Calculated properties

At the HSE06+SOC level, monoclinic PdSnSe4 in C2/m, #12 shows a smallest eigenvalue of the σ/τ tensor at zero doping and 300 K of 0.0022 ×10¹⁸ per Ω m s, a smallest eigenvalue of the σ/τ tensor at zero doping and 600 K of 0.15 ×10¹⁸ per Ω m s and a smallest eigenvalue of the σ/τ tensor at zero doping and 900 K of 0.82 ×10¹⁸ per Ω m s.
According to r2SCAN+SOC, monoclinic Ca4Ni3C5 in C2/m, #12 (remark: The undoped crystal's own electrons and holes change the coefficient by 10 μV/K or more up to 10²¹ per cm³ at 300 K, up to 10²¹ at 600 K and up to 10²¹ at 900 K, and the second set's often at heavier doping and lower temperature too. Those values, of which some even have their sign reversed, hang on the overlap, and on giving electrons and holes the same relaxation time. r2SCAN can close a real gap. HSE06 gives these bands no gap) has a 300 K conductivity-to-relaxation-time ratio (undoped) of 54 ×10¹⁸ per Ω m s, a 600 K conductivity-to-relaxation-time ratio (undoped) of 55 ×10¹⁸ per Ω m s and a 900 K conductivity-to-relaxation-time ratio (undoped) of 55 ×10¹⁸ per Ω m s.
At the r2SCAN+SOC level, monoclinic BiO2 in C2/c, #15 shows a 900 K conductivity-to-relaxation-time ratio (undoped) of 0.00073 ×10¹⁸ per Ω m s.
At the r2SCAN+SOC level, SnS in Cmc21 shows an undoped conductivity σ along lattice vector a divided by scattering time τ at 600 K of 5.4e-05 ×10¹⁸ per Ω m s, an undoped conductivity σ along lattice vector a divided by scattering time τ at 900 K of 0.0046 ×10¹⁸ per Ω m s, a b-axis electrical conductivity per relaxation time σ/τ of the undoped material at 600 K of 0.00018 ×10¹⁸ per Ω m s, a b-axis electrical conductivity per relaxation time σ/τ of the undoped material at 900 K of 0.013 ×10¹⁸ per Ω m s, an intrinsic c-axis conductivity per unit relaxation time (σ_c/τ) at T = 600 K of 0.00012 ×10¹⁸ per Ω m s and an intrinsic c-axis conductivity per unit relaxation time (σ_c/τ) at T = 900 K of 0.0083 ×10¹⁸ per Ω m s.
According to r2SCAN+SOC, cubic CdPo in F-43m, #216 (remark: The undoped crystal's own electrons and holes change the coefficient by 10 μV/K or more up to 10¹⁹ per cm³ at 300 K, up to 10¹⁹ at 600 K and up to 10²⁰ at 900 K, and the second set's often at heavier doping and lower temperature too. Those values, of which some even have their sign reversed, hang on the gap, and on giving electrons and holes the same relaxation time. r2SCAN can close a real gap. HSE06 gives these bands no gap) has a 300 K conductivity-to-relaxation-time ratio (undoped) of 0.64 ×10¹⁸ per Ω m s, a 600 K conductivity-to-relaxation-time ratio (undoped) of 1.7 ×10¹⁸ per Ω m s and a 900 K conductivity-to-relaxation-time ratio (undoped) of 3.1 ×10¹⁸ per Ω m s.
At the r2SCAN+SOC level, hexagonal ThRh2 in P63/mmc, #194 (remark: The undoped crystal's own electrons and holes change the coefficient by 10 μV/K or more up to 10²¹ per cm³ at 300 K, up to 10²¹ at 600 K and up to 10²¹ at 900 K, and the second set's often at heavier doping and lower temperature too. Those values, of which some even have their sign reversed, hang on the overlap, and on giving electrons and holes the same relaxation time. HSE06 gives these bands no gap) shows an undoped conductivity σ along lattice vector a divided by scattering time τ at 300 K of 90 ×10¹⁸ per Ω m s, an undoped conductivity σ along lattice vector a divided by scattering time τ at 600 K of 91 ×10¹⁸ per Ω m s, an undoped conductivity σ along lattice vector a divided by scattering time τ at 900 K of 94 ×10¹⁸ per Ω m s, an intrinsic c-axis conductivity per unit relaxation time (σ_c/τ) at T = 300 K of 55 ×10¹⁸ per Ω m s, an intrinsic c-axis conductivity per unit relaxation time (σ_c/τ) at T = 600 K of 60 ×10¹⁸ per Ω m s and an intrinsic c-axis conductivity per unit relaxation time (σ_c/τ) at T = 900 K of 69 ×10¹⁸ per Ω m s.
According to r2SCAN+SOC, orthorhombic AuAsTe in Pca21, #29 (remark: The undoped crystal's own electrons and holes change the coefficient by 10 μV/K or more up to 10¹⁸ per cm³ at 600 K and up to 10¹⁹ at 900 K, and the second set's often at heavier doping and lower temperature too. Those values, of which some even have their sign reversed, hang on the gap, and on giving electrons and holes the same relaxation time. r2SCAN usually makes a gap too narrow. HSE06 gives these bands a gap of 0.72 eV) has an undoped conductivity σ along lattice vector a divided by scattering time τ at 300 K of 0.00015 ×10¹⁸ per Ω m s, an undoped conductivity σ along lattice vector a divided by scattering time τ at 600 K of 0.064 ×10¹⁸ per Ω m s, an undoped conductivity σ along lattice vector a divided by scattering time τ at 900 K of 0.64 ×10¹⁸ per Ω m s, a b-axis electrical conductivity per relaxation time σ/τ of the undoped material at 300 K of 0.00016 ×10¹⁸ per Ω m s, a b-axis electrical conductivity per relaxation time σ/τ of the undoped material at 600 K of 0.063 ×10¹⁸ per Ω m s and a b-axis electrical conductivity per relaxation time σ/τ of the undoped material at 900 K of 0.60 ×10¹⁸ per Ω m s.
At the r2SCAN+SOC level, tetragonal rutile SnO2 shows an undoped conductivity σ along lattice vector a divided by scattering time τ at 900 K of 8.6e-05 ×10¹⁸ per Ω m s and an intrinsic c-axis conductivity per unit relaxation time (σ_c/τ) at T = 900 K of 9.9e-05 ×10¹⁸ per Ω m s.
According to r2SCAN+SOC, Sr2Zn2Sb2O in P63/mmc (remark: The undoped crystal's own electrons and holes change the coefficient by 10 μV/K or more up to 10¹⁸ per cm³ at 900 K, and the second set's often at heavier doping and lower temperature too. Those values hang on the gap, and on giving electrons and holes the same relaxation time. r2SCAN usually makes a gap too narrow. HSE06 gives these bands a gap of 0.94 eV) has a 600 K conductivity-to-relaxation-time ratio (undoped) of 0.0053 ×10¹⁸ per Ω m s and a 900 K conductivity-to-relaxation-time ratio (undoped) of 0.097 ×10¹⁸ per Ω m s.
According to HSE06+SOC, BiAuOS in C2/m has a 300 K conductivity-to-relaxation-time ratio (undoped) of 0.73 ×10¹⁸ per Ω m s, a 600 K conductivity-to-relaxation-time ratio (undoped) of 2.6 ×10¹⁸ per Ω m s and a 900 K conductivity-to-relaxation-time ratio (undoped) of 5.0 ×10¹⁸ per Ω m s.
At the HSE06+SOC level, monoclinic Ga2AlTe3 in C2/m, #12 shows an undoped electrical conductivity over relaxation time along the best-conducting direction at 900 K of 9.3e-05 ×10¹⁸ per Ω m s, an intrinsic conductivity per relaxation time σ/τ at 900 K along the second most conductive axis of 9.2e-05 ×10¹⁸ per Ω m s and a smallest eigenvalue of the σ/τ tensor at zero doping and 900 K of 5.7e-05 ×10¹⁸ per Ω m s.
At the HSE06+SOC level, Ca2ZnN2 in I4/mmm shows a 900 K conductivity-to-relaxation-time ratio (undoped) of 0.00068 ×10¹⁸ per Ω m s.
According to HSE06+SOC, triclinic BaSiTe3 in P-1, #2 has a 900 K conductivity-to-relaxation-time ratio (undoped) of 0.0015 ×10¹⁸ per Ω m s.
At the r2SCAN+SOC level, orthorhombic PtSnS in Pca21, #29 (remark: The undoped crystal's own electrons and holes change the coefficient by 10 μV/K or more up to 10¹⁹ per cm³ at 900 K, and the second set's often at heavier doping and lower temperature too. Those values hang on the gap, and on giving electrons and holes the same relaxation time. r2SCAN usually makes a gap too narrow. HSE06 gives these bands a gap of 1.03 eV) shows a 600 K conductivity-to-relaxation-time ratio (undoped) of 0.0063 ×10¹⁸ per Ω m s and a 900 K conductivity-to-relaxation-time ratio (undoped) of 0.14 ×10¹⁸ per Ω m s.
At the r2SCAN+SOC level, orthorhombic CuInZrS3 in Cmcm, #63 (remark: The undoped crystal's own electrons and holes change the coefficient by 10 μV/K or more up to 10¹⁸ per cm³ at 600 K and up to 10¹⁹ at 900 K, and the second set's often at heavier doping and lower temperature too. Those values hang on the gap, and on giving electrons and holes the same relaxation time. r2SCAN usually makes a gap too narrow. HSE06 gives these bands a gap of 1.14 eV) shows an undoped conductivity σ along lattice vector a divided by scattering time τ at 600 K of 0.014 ×10¹⁸ per Ω m s, an undoped conductivity σ along lattice vector a divided by scattering time τ at 900 K of 0.27 ×10¹⁸ per Ω m s, a b-axis electrical conductivity per relaxation time σ/τ of the undoped material at 600 K of 0.0072 ×10¹⁸ per Ω m s, a b-axis electrical conductivity per relaxation time σ/τ of the undoped material at 900 K of 0.11 ×10¹⁸ per Ω m s, an intrinsic c-axis conductivity per unit relaxation time (σ_c/τ) at T = 600 K of 0.0084 ×10¹⁸ per Ω m s and an intrinsic c-axis conductivity per unit relaxation time (σ_c/τ) at T = 900 K of 0.14 ×10¹⁸ per Ω m s.
According to HSE06+SOC, tetragonal ThGa2 in I41/amd, #141 has an undoped conductivity σ along lattice vector a divided by scattering time τ at 300 K of 11 ×10¹⁸ per Ω m s, an undoped conductivity σ along lattice vector a divided by scattering time τ at 600 K of 32 ×10¹⁸ per Ω m s, an undoped conductivity σ along lattice vector a divided by scattering time τ at 900 K of 60 ×10¹⁸ per Ω m s, an intrinsic c-axis conductivity per unit relaxation time (σ_c/τ) at T = 300 K of 7.8 ×10¹⁸ per Ω m s, an intrinsic c-axis conductivity per unit relaxation time (σ_c/τ) at T = 600 K of 23 ×10¹⁸ per Ω m s and an intrinsic c-axis conductivity per unit relaxation time (σ_c/τ) at T = 900 K of 45 ×10¹⁸ per Ω m s.
According to r2SCAN+SOC, orthorhombic Cu2C3N3H3I2 in Cmc21, #36 (remark: The undoped crystal's own electrons and holes change the coefficient by 10 μV/K or more up to 10¹⁹ per cm³ at 900 K, and the second set's often at heavier doping and lower temperature too. Those values hang on the gap, and on giving electrons and holes the same relaxation time. r2SCAN usually makes a gap too narrow. HSE06 gives these bands a gap of 2.00 eV) has an undoped conductivity σ along lattice vector a divided by scattering time τ at 600 K of 0.00012 ×10¹⁸ per Ω m s, an undoped conductivity σ along lattice vector a divided by scattering time τ at 900 K of 0.0042 ×10¹⁸ per Ω m s, a b-axis electrical conductivity per relaxation time σ/τ of the undoped material at 600 K of 0.00064 ×10¹⁸ per Ω m s, a b-axis electrical conductivity per relaxation time σ/τ of the undoped material at 900 K of 0.026 ×10¹⁸ per Ω m s, an intrinsic c-axis conductivity per unit relaxation time (σ_c/τ) at T = 600 K of 0.00060 ×10¹⁸ per Ω m s and an intrinsic c-axis conductivity per unit relaxation time (σ_c/τ) at T = 900 K of 0.028 ×10¹⁸ per Ω m s.
At the r2SCAN+SOC level, triclinic BaAg2SiTe3Se in P1, #1 (remark: The undoped crystal's own electrons and holes change the coefficient by 10 μV/K or more up to 10¹⁹ per cm³ at 600 K and up to 10¹⁹ at 900 K, and the second set's often at heavier doping and lower temperature too. Those values hang on the gap, and on giving electrons and holes the same relaxation time. r2SCAN usually makes a gap too narrow. HSE06 gives these bands a gap of 0.55 eV) shows a 300 K conductivity-to-relaxation-time ratio (undoped) of 0.014 ×10¹⁸ per Ω m s, a 600 K conductivity-to-relaxation-time ratio (undoped) of 0.30 ×10¹⁸ per Ω m s and a 900 K conductivity-to-relaxation-time ratio (undoped) of 1.1 ×10¹⁸ per Ω m s.
According to r2SCAN+SOC, orthorhombic CaPtGe2 in Immm, #71 (remark: The undoped crystal's own electrons and holes change the coefficient by 10 μV/K or more up to 10²¹ per cm³ at 300 K, up to 10²¹ at 600 K and up to 10²¹ at 900 K, and the second set's often at heavier doping and lower temperature too. Those values, of which some even have their sign reversed, hang on the overlap, and on giving electrons and holes the same relaxation time. HSE06 gives these bands no gap) has an intrinsic c-axis conductivity per unit relaxation time (σ_c/τ) at T = 300 K of 200 ×10¹⁸ per Ω m s, an intrinsic c-axis conductivity per unit relaxation time (σ_c/τ) at T = 600 K of 190 ×10¹⁸ per Ω m s and an intrinsic c-axis conductivity per unit relaxation time (σ_c/τ) at T = 900 K of 190 ×10¹⁸ per Ω m s.
According to HSE06+SOC, tetragonal Ba2HfTe2S2 in I4/mmm, #139 has an undoped conductivity σ along lattice vector a divided by scattering time τ at 300 K of 4.4e-05 ×10¹⁸ per Ω m s, an undoped conductivity σ along lattice vector a divided by scattering time τ at 600 K of 0.026 ×10¹⁸ per Ω m s, an undoped conductivity σ along lattice vector a divided by scattering time τ at 900 K of 0.29 ×10¹⁸ per Ω m s, an intrinsic c-axis conductivity per unit relaxation time (σ_c/τ) at T = 300 K of 2.8e-05 ×10¹⁸ per Ω m s, an intrinsic c-axis conductivity per unit relaxation time (σ_c/τ) at T = 600 K of 0.013 ×10¹⁸ per Ω m s and an intrinsic c-axis conductivity per unit relaxation time (σ_c/τ) at T = 900 K of 0.12 ×10¹⁸ per Ω m s.
According to HSE06+SOC, PbP7 in P21/c has an undoped electrical conductivity over relaxation time along the best-conducting direction at 600 K of 0.00011 ×10¹⁸ per Ω m s, an undoped electrical conductivity over relaxation time along the best-conducting direction at 900 K of 0.011 ×10¹⁸ per Ω m s, an intrinsic conductivity per relaxation time σ/τ at 600 K along the second most conductive axis of 6e-05 ×10¹⁸ per Ω m s, an intrinsic conductivity per relaxation time σ/τ at 900 K along the second most conductive axis of 0.0050 ×10¹⁸ per Ω m s, a smallest eigenvalue of the σ/τ tensor at zero doping and 600 K of 1.9e-05 ×10¹⁸ per Ω m s and a smallest eigenvalue of the σ/τ tensor at zero doping and 900 K of 0.0016 ×10¹⁸ per Ω m s.
According to r2SCAN+SOC, half-Heusler ScRhTe (remark: The undoped crystal's own electrons and holes change the coefficient by 10 μV/K or more up to 10¹⁹ per cm³ at 900 K, and the second set's often at heavier doping and lower temperature too. Those values hang on the gap, and on giving electrons and holes the same relaxation time. r2SCAN usually makes a gap too narrow. HSE06 gives these bands a gap of 0.91 eV) has a 600 K conductivity-to-relaxation-time ratio (undoped) of 0.0064 ×10¹⁸ per Ω m s and a 900 K conductivity-to-relaxation-time ratio (undoped) of 0.14 ×10¹⁸ per Ω m s.
At the HSE06+SOC level, Cu2HgSnS4 in Pmn21 shows a 600 K conductivity-to-relaxation-time ratio (undoped) of 0.0032 ×10¹⁸ per Ω m s and a 900 K conductivity-to-relaxation-time ratio (undoped) of 0.065 ×10¹⁸ per Ω m s.
At the HSE06+SOC level, monoclinic YCu2ScTe4 in P2/m, #10 shows a 300 K conductivity-to-relaxation-time ratio (undoped) of 6.6e-05 ×10¹⁸ per Ω m s, a 600 K conductivity-to-relaxation-time ratio (undoped) of 0.022 ×10¹⁸ per Ω m s and a 900 K conductivity-to-relaxation-time ratio (undoped) of 0.21 ×10¹⁸ per Ω m s.